First-principles data

## BaAl4 (I4/mmm), (100) surface, 13.6 Å film
DFT (r2SCAN) results
remark: doubtful: it includes the strain energy of another functional's geometry
surface energy γ: 0.82 J m⁻²

## Fe (111) surface (Fm-3m, #225), 9.8 Å thick
PW91 results
remark: doubtful: it includes the strain energy of another functional's geometry
surface energy γ: 2.71 J m⁻²
observed: Fe (Im-3m): mean surface energy = 2 J/m²

## NiCu3 (110) surface (Pmmm, #47), 8.2 Å thick
DFT-LDA results
remark: doubtful: it includes the strain energy of another functional's geometry
surface energy γ: 2.00 J m⁻²

## α-KHF2 (100) surface, 8.4 Å thick
DFT (PBEsol) results
surface energy γ: 0.24 J m⁻²

## Ga3Al2As2Sb3 (11-20) surface (R3m, #160), 4.3 Å thick
DFT-LDA results
remark: doubtful: it includes the strain energy of another functional's geometry
surface energy γ: 0.58 J m⁻²

## HfTi2N3 (110) surface (I4/mmm, #139), 4.3 Å thick
DFT (PBEsol) results
surface energy γ: 1.61 J m⁻²

## SiC (10-10) surface (P6_3/mmc, #194), 12.4 Å thick
DFT (PBEsol) results
surface energy γ: 3.34 J m⁻²
observed: SiC (hexagonal, P63mc): mean surface energy = 3 J/m²

## tetragonal rutile VO2 (100) surface, 6.9 Å thick
DFT-LDA results
remark: doubtful: it includes the strain energy of another functional's geometry
surface energy γ: 1.14 J m⁻²

## CoPdNi (11-20) surface (P3m1, #156), 7.8 Å thick
DFT (PBE) results
remark: doubtful: it includes the strain energy of another functional's geometry
surface energy γ: 1.73 J m⁻²

## HfZrCN (11-20) surface (R3m, #160), 4.9 Å thick
SevenNet-0 (machine-learned potential) results
surface energy γ: 2.81 J m⁻²

## B2 CsCl (110) surface, 17.2 Å thick
DFT (PBE) results
surface energy γ: 0.18 J m⁻²

## TaVO5 (010) surface (P2_1/m, #11), 9.3 Å thick
DFT (PBEsol) results
surface energy γ: 0.73 J m⁻²